DFT results

formula, symmetry, case, method, remark, Voronoi spin population of the atom [electrons]
monoclinic hafnium oxide, "P2_1/c, No. 14", "H_i-Y_Hf, charge -1, spin 1/2, about C1 symmetry, nucleus: Hf with 7 O at 2.07 to 2.25 Å, 3.19 Å from the atom with the most spin", DD-PBE0 on HSE06 geometries, this charge is never the stable one, 0.163